According to RPBE//r2SCAN+rVV10, the reaction Br(g) → Br(surface) on initially bare Si0.5Ge0.5(100), with buckled dimers (p(2×2)), after adsorbing 9.8 Br per nm² (1.23 nm² cell) (remark: r2SCAN+rVV10 missed its lab check on metals; a rebuilt layer, which a real surface needn't reach; one random arrangement of the alloy) has a mean reaction energy (from zero up to this coverage) of -2.31 eV.
At the rev-vdW-DF2//r2SCAN+rVV10 level, the reaction 1/2 S2(g) → S(surface) on S-covered Mo(110) at a coverage of 7.2 S atoms/nm², starting from the clean surface (0.84 nm² cell) (remark: r2SCAN+rVV10 missed its lab check) shows a mean reaction energy (from zero up to this coverage) of -3.63 eV and a mean reaction energy (from 4.8 per nm² up to this coverage) of -3.33 eV.
According to r2SCAN+rVV10, the reaction OH(surface) + 1/2 Cl2(g) → Cl(surface) + 1/2 O2(g) + 1/2 H2(g) on (010) surface of β-Ga2O3, hydroxylated with 5.8 terminal and 5.8 bridging OH groups per nm², following replacement of 5.8 of these groups per nm² with chlorine atoms (1.37 nm² cell) (remark: not checked against measurements) has a mean reaction energy (from zero up to this coverage) of 1.15 eV.
At the r2SCAN+rVV10 level, the reaction F(g) → F(surface) on F-covered Al(100) at a coverage of 6.3 F atoms/nm², starting from the clean surface (1.27 nm² cell) (remark: this method missed its lab check; a rebuilt layer, which a real surface needn't reach) shows a mean reaction energy (from zero up to this coverage) of -5.63 eV.
At the r2SCAN+rVV10 level, the reaction 1/2 H2(g) → H(surface) on H-covered Ni(100) at a coverage of 25.0 H atoms/nm², starting from the clean surface (0.96 nm² cell) (remark: this method missed its lab check; a rebuilt layer, which a real surface needn't reach; its electronic state is in doubt) shows a mean reaction energy (from zero up to this coverage) of -0.39 eV and a mean reaction energy (from 16.6 per nm² up to this coverage) of 0.04 eV.
At the HSE06//r2SCAN+rVV10 level, the reaction 1/2 F2(g) → F(surface) on F-adsorbed Ge(100) (θ = 9.4 F/nm², clean starting surface: p(2×2), buckled dimers) (1.28 nm² cell) (remark: r2SCAN+rVV10 missed its lab check on metals; a rebuilt layer, which a real surface needn't reach) shows a mean reaction energy (from zero up to this coverage) of -3.50 eV and a mean reaction energy (from 7.8 per nm² up to this coverage) of -3.29 eV.
At the RPBE//r2SCAN+rVV10 level, the reaction N(surface) + O2(g) → 2 O(surface) + 1/2 N2(g) on initially bare TiN(100), after replacing 11.2 N per nm² by 2 O each (0.71 nm² cell) (remark: not checked against measurements; a rebuilt layer, which a real surface needn't reach) shows a mean reaction energy (from zero up to this coverage) of -5.79 eV.
According to r2SCAN+rVV10, the reaction H(g) → H(surface) on initially clean Si(111)-(2×2) adatom–rest-atom surface after adsorption of 5.2 H atoms per nm² (1.53 nm² cell) (remark: this method missed its lab check on metals; a rebuilt layer, which a real surface needn't reach) has a mean reaction energy (from zero up to this coverage) of -3.28 eV.